Calculated properties

TiSnTaTe6 in P3m1; r²SCAN+D3(BJ); theoretical bandgap: 0.00 eV
C6H4INO in P21; CAM-B3LYP; theoretical bandgap: 5.56 eV
LaCu2BiO2S2 in Cmm2; HSE06; theoretical bandgap: 2.26 eV
C14H8Hg2I4S6 in P-1; r²SCANh; theoretical bandgap: 2.65 eV
Chevrel-phase Mo3Te4, -1% uniaxial strain along [0001]; HISS; theoretical bandgap: 0.00 eV; vs lab value: unstrained Mo3Te4 (hR15, R-3): band gap = 0 eV (a metal, no gap)
CdHgV2O6 in P1, P1 order with 50% unlike pairs; HSE12s; theoretical bandgap: 2.59 eV
Cr2PtB2 in Immm; HSE06 (remark: not the ground state; doubtful); theoretical bandgap: 0.00 eV
Mg2TaN3 in C2/m; LDA; theoretical bandgap: 1.10 eV
C5FeO5 in C2/c; HSE06+D3; theoretical bandgap: 4.90 eV
InAl5P2As4 in P3m1, -1% biaxial strain in the (0001) plane; DD-PBE0; theoretical bandgap: 1.14 eV
BaBi2PdO5 in P4/mbm; AM05; theoretical bandgap: 1.34 eV
Ca2Al2Te5 in P-3m1, -1.6% biaxial strain in the (0001) plane; LDA; theoretical bandgap: 0.29 eV
ordered Sc0.8Ga0.2N in I-4m2, on the lattice of In4GaN5; HSE12; theoretical bandgap: 3.71 eV
NbV4Rh5 in P4/mmm, -1.2% uniaxial strain along [100]; PBEsol; theoretical bandgap: 0.00 eV
Cs2Rb2KCuSb2 in R-3m, -2% biaxial strain in the (10-10) plane; HSE06; theoretical bandgap: 1.40 eV
ε-bismuth trioxide in Pccn, -2.4% biaxial strain in the (001) plane; PBEsol; theoretical bandgap: 1.92 eV; vs lab value: unstrained Bi2O3 (α, monoclinic, P21/c): band gap = 2.85 eV